Computed values

crystal  symmetry  system  method  density of states within about 0.4 eV of the Fermi energy [states/eV per atom]
orthorhombic Al2Cu4ScTi  Fddd, No. 70  Hf replacing Sc, 1 out of 4  HISS  0.246
rhombohedral NS3Se3Y8  R-3m, No. 166  neutral Y interstitial, 30-atom supercell  DFT-r2SCAN  0.411